DFT-LDA gives a neutral N vacancy (next to 3 Ga and 1 In) in InGa2Al2N5 (Cm) (30-atom cell) (remark: doubtful) a net spin magnetisation per cell of 0.933 Bohr magnetons. DFT (PBEsol) predicts that Sb-site Pb (Pb_Sb) (site 3 of 4) in a sheet of S3Sb4SeTe2 (1 in every 16 substituted) has a calculated largest spacing between adjacent energy levels near the Fermi level of 0.624 eV and a calculated energy separation between the highest filled and lowest empty states of 0.000 eV. PET-OMat-S (machine-learned potential) predicts that ClCsITl (P4mm) has a V/N of 48.4 Å³ per atom. PBE+D3(BJ) gives the (11-20) surface of Zn2SeTe (P3m1) (8.4 Å film) a CBM depth below vacuum of 3.69 eV.